Simulation summary

mBJ predicts that LiNbIrTl in F-43m has a CBM effective mass of 0.34 m_e. r2SCAN predicts that ScAg$_2$GaS$_4$ in I-4 has a CBM effective mass of 0.92 m_e. EV93 gives ZnBe$_4$SSe$_4$ in I-4m2 a CBM effective mass of 0.47 m_e. OFR2 predicts that PbAl2SnO6 in Amm2 has a CBM effective mass of 0.60 m_e. M11-L gives Zn2HgBeTe4 in P-4m2 a CBM effective mass of 0.21 m_e. AM05 predicts that Mg$_2$ScTaO$_6$ in R3 has a CBM effective mass of 1.71 m_e. r2SCAN gives Sc2YAl2N5 in R-3m a CBM effective mass of 0.34 m_e. r²SCAN+D3(BJ) predicts that SnBiSe$_3$ in R-3 (remark: doubtful: the gap is so narrow that the bands may be inverted) has a CBM effective mass of 0.11 m_e.